Simulation summary

clean (111) facet of Cu$_2$O, ordered monolayer of the sulfonic acid C6H6O3S (R-SO3H → RSO3* + H*, R = phenyl, H* on a surface anion), 4.84 molecules per nm², 3 per cell / BEEF-vdW on rev-vdW-DF2 geometries (remark: this kind of calculation missed its lab check; such changes were mostly too negative; a non-stoichiometric surface may be more stable; not every molecule is bonded to the surface; protons moved, so the layer isn't quite the equation's product; includes a rearrangement of the surface) / surface-dipole contribution to the work function change on coating (vacuum-level step, no band bending) 0.47 eV
bare (100) face of TiN, B atom (in B2H5; bonded to 3 H and B, and to Ti of the surface) of the adsorbed product of the step B2H6 → H* + B2H5* (B2H6 dissociates at its B-H bond), coverage 0.86 per nm² / r²SCAN ΔSCF on r²SCAN+rVV10 geometries (remark: its lab check passed, but had no case like this; the product may have lower forms) / B 1s core-level binding energy (CLBE, Fermi-level reference, aligned to one measured peak) 189.44 eV
bare Si(100) surface, p(2×2) buckled-dimer reconstruction, reaction SiH3(NiPr2) → SiH3* + NiPr2* (dissociative adsorption), 1.18 nm² cell / HSE06-D3(BJ)//r²SCAN+rVV10 (remark: its k-points omit Γ, so the gap may be too wide) / calculated initial band gap E$_g$ of the thin slab with its surface states 0.80 eV / highest occupied level of the slab relative to the vacuum level before the reaction -5.50 eV / pre-reaction slab LUMO (vs. vacuum) -4.70 eV / calculated thin-slab band gap including surface states at the transition state 0.76 eV
cluster of 6 Re atoms on a MoTe$_2$ monolayer, lowest form found, unreacted with the surface / r²SCAN+rVV10 (remark: this method missed its lab check; an atom lies within the surface; includes the cost of raising sunken adatoms to the surface; rests on an intact structure that is metastable against reacting with the surface) / E$_b$/n relative to isolated adatoms (positive = attractive) -0.01 eV
interstitial O near the interface of amorphous HfO2 on amorphous InGa3Zn2O8, 1.1 Å into the amorphous InGa3Zn2O8 from interface 1, bonded to 1 Hf + 1 O at charge +2, bonded to 1 Ga + 1 Hf + 1 In at charge -2, Fermi level at the VBM of amorphous InGa3Zn2O8, against O2 molecules / HSE (remark: one site in one model; not checked against measurements) / defect formation energy E$_f$ for q = +2 -1.84 eV / defect formation energy E$_f$ for q = +1 -0.49 eV / defect formation energy E$_f$ for q = 0 0.92 eV
Al$_3$O$_3$N glass, reaction Al-O + H2 → Al-H + H-O of one molecule with one Al-O bond, at one 1.76 Å bond picked as typical, with the attacked Al bonded to 2 O and 2 N, and the leaving O to 3 Al at angles of 93° and 137° to the bond / r²SCAN+rVV10 (remark: this method missed its lab check on reaction energies; a learned potential made the glass; other bonds change too; the search is unsure in glasses with a metal; the attacked bond doesn't fully break) / Gibbs energy of reaction Δ$_r$G (25 °C, all partial pressures 1 bar) 2.69 eV / Gibbs energy of reaction Δ$_r$G (400 °C, all partial pressures 1 bar) 3.19 eV / Gibbs energy of reaction Δ$_r$G (900 °C, all partial pressures 1 bar) 3.86 eV
Si$_4$O$_5$N$_2$ glass, one Cl2 molecule, at one cell's bottleneck, in a ring of 7 Si, 3 N and 4 O atoms, centred 2.13 Å from the nearest atom of the undisturbed glass, closest contact Cl to O 2.57 Å / r²SCAN+rVV10 (remark: not checked against measurements; a learned potential made the glass; for the intact gas, which may also react with the glass) / permeation activation energy E$_P$ (maximum along the most favorable pathway through the glass, measured from the free gas) 4.25 eV / diffusion barrier (highest point on the lowest-barrier path through the glass, relative to the lowest-energy site) 4.21 eV / zero-point energy (ZPE) correction to the energy barrier for permeation 0.06 eV
dissociation of adsorbed SiF$_2$N(CH$_3$)$_2$ into adsorbed SiFN(CH$_3$)$_2$ and F on Ni/Si-terminated NiSi(010) (b < a < c setting) / optB88-vdW//rev-vdW-DF2 (remark: not checked against measurements) / ΔE$_r$ (each adsorbed species calculated separately) -0.39 eV